ωB97X-D3(BJ) run on post-reaction complex for the gas-phase ligand metathesis SiH2Br2 + AlH3 → SiH3Br + AlH2Br, singlet state finished: Al-Br bond distance (bond that forms during the reaction) = 2.29 angstrom, Mayer bond index of the Al-Br bond that the reaction creates = 1.02
r2SCAN run on cubic GaAs (space group F-43m), O_i at the Ga-terminated core of the 90° Shockley partial, Burgers vector 1/6⟨112⟩, line along ⟨110⟩, glide plane (111), core structure: glide set, with the double-period reconstruction, one defect per 16.0 Å of line (remark: this method missed its lab check in Si; includes the potential of a charged line, which depends on the cell) finished: binding energy to the dislocation (positive = attractive) for a mid-gap Fermi level, charge state +2 at the core and 0 in the bulk = 1.50 eV
r²SCAN ΔSCF run on a-In-Ga-O (cation ratio In:Ga = 3:1), Ga atom (neighbours O at 1.91, 1.94, 2.01 and 2.11 Å; H at 1.60 Å; nearest metal Ga at 3.11 Å; 1.6 Å from the defect) at interstitial H (charge -1; as H on metal; nearest metals Ga at 1.6 Å, Ga at 2.9 Å, In at 2.9 Å, In at 3.0 Å and Ga at 3.2 Å) (remark: not checked against measurements; a learned potential made the glass; usually not the lowest form at this charge; without the cell's charged background, about 0.2 eV higher per unit of positive charge) finished: Ga 2p chemical shift in binding energy, referenced to the average of all Ga sites in the defect-free film = -0.56 eV
r²SCAN+rVV10 run on a-SiO2 terminated by OH at an areal density of 4.1 nm⁻², band of the antisymmetric C-H stretch of CH2 bonded to two C (mixed with the antisymmetric C-H stretch of CH2 bonded to C and Si; antisymmetric C-H stretch of CH3 bonded to C; one mode per cell) at the reacting site after the step O-H* + O-Si(nPr)Cl2* → (O)2Si(nPr)Cl* + HCl (earlier: Si(nPr)Cl3 binds at O-H and loses Cl as HCl), computational cell 1.5 nm² in area (remark: not checked against measurements; one small patch, and a learned potential made the glass; the product may have lower forms) finished: IR band intensity per simulation cell (electric field along the surface normal) = 0.0 km/mol
HSE06 on r²SCAN geometries run on a-In-Zn-O (cation ratio In:Zn = 1:5), In atom (bonded to 6 O; 2.63 Å from the defect) at interstitial H (charge -1; as a hydroxyl; nearest metals Zn at 2.4 Å, Zn at 2.4 Å, In at 2.6 Å, Zn at 2.7 Å and In at 2.9 Å) (remark: such values missed their lab check, which had only other elements; a learned potential made the glass; it may ionize in a larger cell; metals trap two of the electrons, and in HSE06 such forms are almost never as stable as charge +1) finished: C_Q(¹¹⁵In) = 209 MHz
r²SCAN+rVV10 run on otherwise Cl-passivated Ge(001)-2×1 surface, reaction SiH3Cl(g) → SiH3* + Cl* (dissociative adsorption) at the two atoms of one dimer (bare Ge and bare Ge), slab model with a 2.56 nm² lateral cell (remark: this method missed its lab check on barriers) finished: barrier height referenced to the adsorbed state = 0.59 eV, ΔETS with reactants at infinite separation as reference = -0.14 eV, reverse barrier = 1.43 eV
rev-vdW-DF2 run on CH2CH2I_ad on the molybdenum (110) facet already bearing Cp ligands at a surface density of 2.3 nm⁻², slab area 1.75 × 10⁻¹⁴ cm² per cell (remark: an adsorbed state may be short-lived) finished: shortest C-Mo distance (adsorbate C, surface Mo) = 2.29 angstrom, shortest H-Mo distance (adsorbate H, surface Mo) = 2.06 angstrom, d_max(C-H) within the adsorbate = 1.15 angstrom, C–C bond length in the adsorbate = 1.49 angstrom, d(C–I) in the adsorbate = 2.33 angstrom
RPBE//rev-vdW-DF2 run on reaction AlH(CH3)2* → Al(CH3)2* + H* on Al-terminated RuAl(100) precovered with 2.5 Me-amd per nm², 1.61 nm² cell, Me-amd: N,N'-dimethylacetamidinate finished: transition-state energy relative to the adsorbed reactant = 0.97 eV, reverse activation barrier from the separately adsorbed products = 0.31 eV, ETS − E(gas-phase reactant) = 0.79 eV